Calculated properties

We ran r2SCAN+rVV10 on orthorhombic lanthanum borate (101) grown on sillenite-type bismuth silicon oxide (100) and found that its work of separation per unit area is 0.94 J m-2, its shortest interatomic distance across the interface is 2.18 Å and its interfacial dipole energy is -0.56 eV.